Computed values

orthorhombic Gd2TiO5
functional: r²SCAN
remark: the magnetic order is undecided
maximum local magnetic moment: 6.87 Bohr magnetons
μ_0M_s: 0.00 T
energy advantage of parallel spin alignment over the best alternative arrangement: -3 meV per magnetic atom

cubic zinc indium selenide (Fd-3m, #227)
functional: r²SCAN
net magnetic moment μ: 0.00 Bohr magnetons per atom

monoclinic BaH2S4 (P21, #4)
functional: rev-vdW-DF2
calculated smallest valence-to-conduction band separation at the same k-point: 1.39 eV

trigonal Sr2Ag7Se6 (P-31m, #162)
functional: r²SCAN
compression modulus: 54 GPa